DFT results

crystal & symmetry & system & method & remark & result \\
\hline
IrAl5Cu & No. 187 & gold incorporated on the aluminum sublattice (site 6 of 6), 10% Au & PW91 & - & DOS within ~0.4 eV of EF 0.409 states/eV per atom \\
SnCdSeTe & No. 160 & - & RPBE & - & DOS within ~0.4 eV of EF 0.149 states/eV per atom \\
B20 AlPt & P213 & - & LAK & doubtful & DOS within ~0.4 eV of EF 0.151 states/eV per atom \\
HfVO4 & No. 22 & - & DFT-PBEsol & doubtful & DOS within ~0.4 eV of EF 0.440 states/eV per atom; spin polarisation of the electronic states near the Fermi level 91.80 % \\
Fe2Ni3 & R-3m & Mn substituting for Ni (next to 12 Ni), 16.7% Mn & DFT-PBE & - & DOS within ~0.4 eV of EF 1.305 states/eV per atom; spin polarisation of the electronic states near the Fermi level -29.91 %; total spin magnetic moment of the cell 14.74 μB; maximum local spin moment 2.579 μB \\
GeSi2C2 & No. 160 & indium incorporated on the silicon sublattice (next to 3 C), 25% In & LAK & - & DOS within ~0.4 eV of EF 0.124 states/eV per atom \\
ZrNbN2 & No. 51 & oxygen incorporated on the nitrogen sublattice (next to 2 Nb and 4 Zr), 12.5% O & DFT-PBEsol & - & DOS within ~0.4 eV of EF 0.361 states/eV per atom \\
vacancy-ordered double perovskite Rb2WCl6 & - & - & DFT (LDA) & - & DOS within ~0.4 eV of EF 0.738 states/eV per atom \\
NbMoW & No. 164 & - & SCAN & - & DOS within ~0.4 eV of EF 0.503 states/eV per atom \\
CrPAs & C2/m & - & DFT-r2SCAN & - & DOS within ~0.4 eV of EF 0.290 states/eV per atom \\
Pt2Al3 & No. 164 & cadmium incorporated on the aluminum sublattice (11-fold site), under -0.8% of biaxial strain in the (0001) plane, 1 in 27 & DFT-r2SCAN & - & DOS within ~0.4 eV of EF 0.183 states/eV per atom \\
LiMg3Ag4 & No. 229 & - & DFT-r2SCAN & - & DOS within ~0.4 eV of EF 0.292 states/eV per atom \\
Sc2PBr3 & No. 123 & neutral scandium-site vacancy, 24-atom cell & DFT-PBE & - & DOS within ~0.4 eV of EF 0.386 states/eV per atom \\
HfSnSe3Te & P3m1 & Cl substituting for Se (site 1 of 3), 16.7% Cl & DFT (LDA) & - & DOS within ~0.4 eV of EF 0.286 states/eV per atom \\
Hf4Zr2AlGa & No. 25 & - & DFT-PBEsol & - & DOS within ~0.4 eV of EF 0.942 states/eV per atom \\
RbCu4S3 & P4/mmm & neutral Cu interstitial, 32-atom cell & TPSS & doubtful & DOS within ~0.4 eV of EF 0.341 states/eV per atom \\
In3NPAs & P3m1 & neutral P vacancy, 24-atom cell & DFT-r2SCAN & - & DOS within ~0.4 eV of EF 0.180 states/eV per atom \\
In2Al4N5P & No. 156 & - & DFT (LDA) & - & DOS within ~0.4 eV of EF 0.045 states/eV per atom \\
Si2CGe & Pmm2 & P substituting for Si (next to 4 Ge), 6.25% P & DFT-PBEsol & - & DOS within ~0.4 eV of EF 0.166 states/eV per atom \\
LaSn2Pb & No. 123 & - & DFT-r2SCAN & - & DOS within ~0.4 eV of EF 0.551 states/eV per atom \\
Ga4P3N & No. 8 & - & DFT-r2SCAN & - & DOS within ~0.4 eV of EF 0.040 states/eV per atom; enthalpy of mixing ΔH_mix from the R-3m end members GaP and GaN 41.34 meV/atom \\
Co2NiPtSi8 & No. 139 & - & DFT-PBEsol & doubtful & DOS within ~0.4 eV of EF 0.229 states/eV per atom \\
Mn3Ge & No. 221 & silicon incorporated on the germanium sublattice, 25% Si & revPBE & - & DOS within ~0.4 eV of EF 1.038 states/eV per atom; spin polarisation of the electronic states near the Fermi level 47.33 %; total spin magnetic moment of the cell 20.23 μB; maximum local spin moment 1.696 μB \\
γ-TiCu & P4/nmm & neutral Cu vacancy, 32-atom cell & DFT-PBE & - & DOS within ~0.4 eV of EF 0.649 states/eV per atom \\